[PBEsol+SOC] URb₂Br₆ (Fm3̄m, #225) (remark: doubtful): electronic density of states near the Fermi level (within about 0.2 eV) = 0.704 states/eV per atom
[r²SCAN] InTi₂N (R3m, #160): electronic density of states near the Fermi level (within about 0.2 eV) = 0.551 states/eV per atom, mean Fermi speed = 2.901 10⁵ m/s
[GGA-PBEsol] Ir2NiSn (P4/mmm): electronic density of states near the Fermi level (within about 0.2 eV) = 0.870 states/eV per atom, mean Fermi speed = 3.221 10⁵ m/s, G_VRH = 108.2 GPa, Hill-averaged Young's modulus = 284.4 GPa, elastic stiffness constant C11 = 382.3 GPa, elastic stiffness constant C12 = 171.7 GPa
[r²SCAN] Nb₂Hf₂Ge₃ (R3̄m, #166): electronic density of states near the Fermi level (within about 0.2 eV) = 0.326 states/eV per atom
[LDA] TaZr₅Si₄ (P4/m, #83), +2.4% isotropic strain within the (001) plane: electronic density of states near the Fermi level (within about 0.2 eV) = 0.653 states/eV per atom
[LDA] Al₃Au₃Zr₂Sc (Amm2, #38), +2% equibiaxial strain in (001), other strain components zero: electronic density of states near the Fermi level (within about 0.2 eV) = 0.439 states/eV per atom, energy difference ΔE with respect to the unstrained lattice = 13.72 meV per atom, average in-plane stress (σ_xx + σ_yy)/2 (tensile > 0) = 5.845 GPa
[GGA-PBEsol] beta-zirconium: electronic density of states near the Fermi level (within about 0.2 eV) = 1.673 states/eV per atom, mean Fermi speed = 4.253 10⁵ m/s
[HSE] Pt₃Co (Pm3̄m, #221): electronic density of states near the Fermi level (within about 0.2 eV) = 0.444 states/eV per atom, spin polarisation near the Fermi level = 11.94 %, largest single-site spin moment (m_max) = 2.421 μ_B; vs expt.: ordered moment = 1.64 μB (L1_2 ordered, for Co, bulk, chemically ordered, polarized neutron scattering)
[LDA] Sn₃S₄Te₂ (P3̄m1, #164), constrained to the Ti₃S₄Te₂ lattice: electronic density of states near the Fermi level (within about 0.2 eV) = 0.402 states/eV per atom
[GGA-PBEsol] Ga₂In₃PSb₄ (Imm2, #44): electronic density of states near the Fermi level (within about 0.2 eV) = 0.043 states/eV per atom
[revTPSS] GaInSe₂ (P4/mmm, #123): electronic density of states near the Fermi level (within about 0.2 eV) = 0.395 states/eV per atom, mean Fermi speed = 7.984 10⁵ m/s
[MS-PBEl] SnTi₂S₄Te₂ (Cm, #8): electronic density of states near the Fermi level (within about 0.2 eV) = 0.238 states/eV per atom
[GGA-PBEsol] CuPt₅ (P4/mmm, #123): electronic density of states near the Fermi level (within about 0.2 eV) = 1.464 states/eV per atom, G_VRH = 69.86 GPa, Hill-averaged Young's modulus = 192.7 GPa, elastic stiffness constant C11 = 398.3 GPa, elastic stiffness constant C12 = 187.0 GPa, elastic stiffness constant C13 = 228.4 GPa
[LDA (VWN)] Sn₄CuAuPd₂ (P3̄m1, #164), constrained to the Co₂AuCuSn₄ lattice: electronic density of states near the Fermi level (within about 0.2 eV) = 0.351 states/eV per atom
[GGA-PBEsol] NiZr₂HfSi₄ (Pm, #6): electronic density of states near the Fermi level (within about 0.2 eV) = 0.510 states/eV per atom
[r²SCAN] lanthanum iron oxide (LaFeO₃) (R3̄c, #167): electronic density of states near the Fermi level (within about 0.2 eV) = 0.327 states/eV per atom, spin polarisation near the Fermi level = -41.87 %, largest single-site spin moment (m_max) = 3.506 μ_B; vs expt.: LaFeO3 (Pnma): ordered moment = 4.6 μB (for Fe)
[LDA] Pd3Pt2Fe3 (R-3m) (remark: not the ground state): electronic density of states near the Fermi level (within about 0.2 eV) = 0.889 states/eV per atom, spin polarisation near the Fermi level = -41.46 %, largest single-site spin moment (m_max) = 2.946 μ_B
[BEEF-vdW] Al₃Ni₄Ti (I4/mmm, #139), constrained to the TiNi₄In₃ lattice: electronic density of states near the Fermi level (within about 0.2 eV) = 0.547 states/eV per atom
[r²SCAN] Cu₆HfSb (P4/mmm, #123): electronic density of states near the Fermi level (within about 0.2 eV) = 0.326 states/eV per atom
[SCAN] AlTa₅ (Cmmm, #65): electronic density of states near the Fermi level (within about 0.2 eV) = 0.920 states/eV per atom
[r²SCAN] Ir₂Cr₂C (R3̄m, #166): electronic density of states near the Fermi level (within about 0.2 eV) = 0.742 states/eV per atom
[GGA-PBEsol] copper(II) sulphide (CuS) (C2/m, #12): electronic density of states near the Fermi level (within about 0.2 eV) = 0.396 states/eV per atom, mean Fermi speed = 4.911 10⁵ m/s
[r²SCAN] Tl₂Ni₃Se₂ (R3̄m, #166): electronic density of states near the Fermi level (within about 0.2 eV) = 0.704 states/eV per atom
[LDA] NbHf₂S₅Te (P3m1, #156): electronic density of states near the Fermi level (within about 0.2 eV) = 0.393 states/eV per atom